Simulation summary

Compound	Symmetry	System	Theory	Remark	Result
unmodified rhodium (111)	-	ordered monolayer of the phosphonic acid C11H25O3P (R-PO(OH)2 → RPO3H* + ½ H2, R = undecyl), molecular coverage 4.6 nm⁻², 2 per periodic cell	rev-vdW-DF2	this kind of calculation missed its lab check	monolayer thickness (from the uncoated surface's top atom to the molecules', not counting H) 14.8 Å
O/Ir(111) at θ = 1/4 ML, fcc hollow sites, (2×2)	-	band of the skeletal bend at CH bonded to two C and Ir (the 4th highest in wavenumber of 4 such; 2 modes per cell) at the reacting site after the step RuCp2 → Ru(C5H5)* + C5H5*, 1.0 nm² surface cell	rev-vdW-DF2	such values missed their lab check in r2SCAN+rVV10; the product may have lower forms	harmonic wavenumber (intensity-weighted mean) 398 cm-1
amorphous In-Zn mixed oxide with a molar In-to-Zn ratio of 1:2	-	Zn atom (neighbours O at 1.94, 1.95, 2.01, 2.35 and 2.41 Å; nearest metal Zn at 3.00 Å; 2.47 Å from the defect) at interstitial H (charge +1; as a hydroxyl; nearest metals Zn at 2.4 Å, Zn at 2.5 Å, Zn at 2.5 Å, In at 2.6 Å and Zn at 2.6 Å)	HSE06 on r2SCAN geometries	such values missed their lab check; a learned potential made the glass	quadrupole coupling C_Q of ⁶⁷Zn 39.1 MHz; field-gradient asymmetry η 0.28
interstitial O at the Σ5 (310)[001] symmetric tilt grain boundary in bcc Mo	-	0.31 nm² of boundary per O atom, tensile test along the boundary normal at T = 0 K, in-plane lattice constants held fixed, 52-site bicrystal, shortest in-plane dimension 5.2 Å, boundary separation 13 Å	PBEsol	not checked against measurements; the boundary with O gave way in part first, so it may depend much on the loading steps; too small to tell from the scatter between runs	change in the ideal tensile strength from the clean boundary's -6.7 %
a single Nb adatom on Zr(0001)	-	-	r2SCAN+rVV10	this method missed its lab check on metal adatoms; the slab's magnetism may be an artefact	adsorption energy from the free atom (negative if bound) -4.832 eV
Al₀.₆₇Sc₀.₃₃N:Zn,Hf (4.17 and 4.17 cat%, respectively), layered hexagonal structure with the layers fixed flat	-	zero external stress, random alloy modelled by one Al₂₈Sc₁₆Hf₂Zn₂N₄₈ SQS	PBEsol	not checked against measurements	energy relative to the wurtzite phase 25.1 meV per formula unit
outdiffusion of phosphorus at the NbSi₂(101̄2) surface with Si termination	-	θ_P = 1.0 nm⁻², IS: lowest subsurface minimum at depth ≤ 2.15 Å, FS: lowest on-surface minimum	BEEF-vdW + harmonic transition-state theory on rescaled rev-vdW-DF2 geometries and vibrations	not checked against measurements; a host atom moved far off its site; metastable, as a structure with a displaced host atom lies over 1 eV lower; the saddle leads to a state with a displaced host atom; almost no barrier, so only a formal rate	log10 of the rate constant in s⁻¹ (200 °C) 12.5; log10 of the rate constant in s⁻¹ (300 °C) 12.5; log10 of the rate constant in s⁻¹ (400 °C) 12.6
wurtzite AlN	P6₃mc, hexagonal	Be dopant on an Al site neighboring a Zn dopant on an Al site, charge +1, spin 3/2, about Cs symmetry, nucleus: Al with 4 N at 1.87 to 1.90 Å, 1.89 Å from the atom with the most spin, mean of 2 alike	r2SCAN on HSE06 geometries	a lower, rearranged state exists; a state with opposed spins is lower; the ground state is unsure; the isotropic part lacks core polarization	isotropic ²⁷Al hyperfine coupling a -9.13 MHz; axial ²⁷Al hyperfine coupling b (A∥ = a + 2b) 0.29 MHz
cubic BN (F-43m) with Si at 1.56% of the B positions and a dopant density of 1.3 × 10²¹ /cm³	-	periodically repeated neutral dopants, lattice constants fixed at the undoped r2SCAN values, no SOC	TASK on r2SCAN geometries	not checked against measurements	shift of the valence band edge on doping (aligned at the host's cores) -0.048 eV; spectral weight kept by the valence band edge 99 %; share of the valence band edge on Si 0.2 %; shift of the conduction band edge on doping (aligned at the host's cores) -0.191 eV; spectral weight kept by the conduction band edge 98 %; share of the conduction band edge on Si 5.7 %
reaction SiH3N(CH3)2* → N(CH3)2* + SiH3* on Si-terminated TaSi2(10-12) precovered with 3.9 N(CH3)2 per nm²	-	supercell area of 1.53 nm²	r2SCAN+rVV10//rev-vdW-DF2	the same calculation in rev-vdW-DF2 missed its lab check on clean surfaces' barriers; the barrier may be far too high, as the path may not begin at the reactant's lowest pose; the layer rearranges into a higher form than its reference, and a lower one may exist; a lower path, on which other bonds change too, may exist; it binds differently on the clean surface	energy of the transition state less that on the clean surface, both relative to the gas 2.21 eV
reaction SiCH3* → CH3* + Si* on Si/Ti-terminated C54-TiSi2(131) (axes a < b < c)	-	-	r2SCAN+rVV10//rev-vdW-DF2	the same calculation in rev-vdW-DF2 missed its lab check	activation barrier from the adsorbed reactant 0.70 eV
non-crystalline In–Ga–Zn oxide with [In]:[Ga]:[Zn] = 5:1:3	-	O atom (bonded to 4 In; to 4 In and 1 Zn without the defect; 3.00 Å from the defect) at an O vacancy holding one H (charge -1; as H on metal; the missing O was bonded to 2 In and 2 Zn; nearest metals In at 1.6 Å, In at 2.0 Å, Zn at 2.1 Å, Zn at 3.2 Å and Zn at 3.5 Å)	r2SCAN	such values missed their lab check; a learned potential made the glass; metals trap two of the electrons, and in HSE06 such forms are almost never as stable as charge +1	quadrupole coupling C_Q of ¹⁷O -2.43 MHz; field-gradient asymmetry η 0.74
bare MgO(100)	-	O atom (bonded to C, and to 4 Mg of the surface) of intact adsorbed Mo(CO)6, coverage 0.71 per nm²	r2SCAN ΔSCF on r2SCAN+rVV10 geometries	its lab check passed, but had no case like this; a bond of the surface opens	core-level O 1s binding energy (from the vacuum level of the adsorbate-free surface, calibrated to one measured line) 536.08 eV; core-level O 1s binding-energy shift (relative to the substrate's own line) 2.21 eV; initial-state part of the O 1s shift (relative to the substrate's own line) 2.48 eV; final-state (screening) part of the O 1s shift (relative to the substrate's own line) -0.27 eV
amorphous Ga-Zn oxide (Ga:Zn = 5:1)	-	O atom (bonded to 2 Ga and 1 Zn; 3.98 Å from the defect) at interstitial H (charge -1; as H on metal; nearest metals Zn at 1.7 Å, Ga at 1.7 Å, Zn at 2.5 Å, Ga at 2.9 Å and Ga at 3.1 Å)	HSE06 on r2SCAN geometries	such values missed their lab check; a learned potential made the glass; usually not the lowest form at this charge	quadrupole coupling C_Q of ¹⁷O 6.27 MHz
anatase O₂Ti	-	Cr dopant on a Ti site, charge 0, spin 1, about C2v symmetry, nucleus: O with 1 Cr at 1.77 Å and 2 Ti at 2.04 Å, 1.77 Å from the atom with the most spin	HSE06	-	net p spin on the atom (in its PAW sphere) -0.095 electrons
h-BN	P63/mmc	Be on B's site next to a vacancy of B, at the measured lattice, charge -1, spin 1/2, about C1 symmetry, nucleus: B with 3 N at 1.39 to 1.44 Å, 1.41 Å from the atom with the most spin	HSE06	in a test radical the isotropic part was over 25% off the all-electron value	isotropic ¹¹B hyperfine coupling a -12.2 MHz; axial ¹¹B hyperfine coupling b (A∥ = a + 2b) 5.83 MHz
the reaction CH2C(CH)O* → CHC(CH)O* + H* on Al/Ru-terminated RuAl(110)	-	-	r2SCAN+rVV10//rev-vdW-DF2	the same calculation in rev-vdW-DF2 missed its lab check; the slab's lower magnetic state isn't used	activation barrier from the adsorbed reactant 1.00 eV
amorphous In-Ga mixed oxide with a molar In-to-Ga ratio of 1:1	-	O atom (bonded to 2 In and 1 Ga; 2.38 Å from the defect) at interstitial H (charge -1; as H on metal; nearest metals Ga at 1.7 Å, In at 1.9 Å, Ga at 2.9 Å, Ga at 3.0 Å and In at 3.5 Å)	r2SCAN	not checked against measurements; a learned potential made the glass; usually not the lowest form at this charge; without the cell's charged background, about 0.2 eV higher per unit of positive charge; with the core hole its sign may differ	initial-state O 1s binding-energy shift (relative to its element's mean in the defect-free film) -0.83 eV; initial-state O 1s binding-energy shift (relative to the same atom without the defect) -0.11 eV
germanium (100) (clean p(2×2) asymmetric-dimer starting surface, HCl uptake 6.3 nm⁻²)	-	recoil ejection of GeHCl2 from the surface, one run with GeHCl₂ recoiling as a unit at an initial 3.146 eV along the outward normal, bound to the surface by 1 Ge–Ge bond, its Ge starting 1.80 Å below the uppermost atom, 1.28 nm² supercell at 0 K	r2SCAN molecular dynamics	-	rise of the GeHCl2 (at 27.19 fs) 0.540 Å; rise of the GeHCl2 (at 55.79 fs) 1.03 Å; rise of the GeHCl2 (at 90.99 fs) 1.53 Å; rise of the GeHCl2 (at 139.39 fs) 2.01 Å; rise of the GeHCl2 (at 229.59 fs) 2.50 Å
reaction Co(Me-amd)2(g) + 4 Zn(C2H5)2(g) → Co(s) + 4 Zn(g) + 10 C2H4(g) + 4 HCN(g) + 7 H2(g)	-	Me-amd: N,N'-dimethylacetamidinate	r2SCAN+rVV10//rev-vdW-DF2	this method missed its lab check, putting depositions too far uphill	electronic reaction energy 18.48 eV; reaction free energy with each gas at 1 bar (200 °C) 3.77 eV; reaction free energy with each gas at 1 bar (300 °C) 1.16 eV; reaction free energy with each gas at 1 bar (400 °C) -1.44 eV
second transition state in the aqueous cleavage of the Zr-O bond of Zr(OH)3-OSi(OH)3 (a cluster model of a silicate of Zr) by HF with H3O⁺	-	3 further explicit waters, etchant at 1 mol/L, its parts already together, a path on which the metal first binds the new group; at this point: 3 H transfers	ωB97M-V/SMD//B3LYP-D4	-	Zr-O Wiberg bond order (bond to the leaving group) 0.40; intrinsic atomic orbital charge on the central Zr 1.78 e; intrinsic atomic orbital charge on the leaving O -0.93 e
amorphous GeSe	-	reaction Ge-Se + H2O → Ge-OH + H-Se of one molecule with one Ge-Se bond, lowest found in a search over such bonds	r2SCAN on r2SCAN+rVV10 geometries	barely checked against measurements; a learned potential made the glass; probably about 0.2 eV too low, to judge by coupled cluster on molecules	transition-state energy (relative to the free gas and the empty glass) 0.64 eV
aqueous Al(OH)₂(H₂O)-PH₂ + H₃PO₄ reaction (Al–P cleavage, AlP cluster model)	-	extra explicit waters: 3, etchant: 1 M, path: new group binds to the metal first	PBE0-D3(BJ)/SMD//B3LYP-D4	this method missed its lab check; the metal has fewer neighbors than in many solids, so may react far more easily than its film; the metal may hold too few waters; ωB97M-V's barriers on metals are below measured ones	Gibbs energy barrier at 25 °C (largest rise from the reactants or any minimum reached first) 27.9 kJ/mol; log10 of the Eyring rate per bond in s⁻¹ (25 °C, 1 mol/L of etchant) 7.9
cation-codoped polar orthorhombic ZrO₂ containing Sc (3.12% of cation sites) and V (3.12% of cation sites)	-	zero external stress, single Zr₃₀ScVO₆₄ SQS cell, concerted ferroelectric switching by O migration across the cation layers via Pbcm	r2SCAN+rVV10	-	volume per cation site (at the transition state) 32.85 Å³; calculated band gap (at the transition state) 2.09 eV